Computed values

We ran HSE06 on r2SCAN geometries on an In atom (bonded to 5 O; 3.28 Å from the defect) at interstitial H (charge -1; as a hydroxyl; nearest metals Ga at 2.3 Å, Ga at 2.8 Å, In at 3.3 Å, In at 3.3 Å and In at 3.6 Å) in InGaZnO₄ quenched into the amorphous state at 270 K ps⁻¹ (remark: such values missed their lab check, which had only other elements; a learned potential made the glass; metals trap two of the electrons, and in HSE06 such forms are almost never as stable as charge +1) and found that its quadrupole coupling constant C_Q of ¹¹⁵In is 355 MHz.